At the r2SCAN+rVV10 level, a polar Pca2_1 Hf₀.₅Zr₀.₅O₂(001) slab between the O faces of two IrO₂(100) electrodes shorted together (10 cation planes thick, ordered alloy, rutile IrO2 strained to fit the film, abrupt single-domain model, polarization counted from cubic fluorite) (remark: not checked against measurements) shows an electrode ε2 (lower principal value, matched to film, tensile +) of -4.7 % and a highest eigenvalue of the in-plane strain tensor of the electrode matched to the film (tension positive) of -2.9 %.

At the r2SCAN+rVV10 level, WZ ZnO(0001) between (0001)-oriented zirconium plates with no voltage across them (8 cation planes thick, hcp Zr strained to fit the film, single domain) (remark: not checked against measurements) shows an electrode ε2 (lower principal value, matched to film, tensile +) of -0.3 % and a highest eigenvalue of the in-plane strain tensor of the electrode matched to the film (tension positive) of -0.3 %.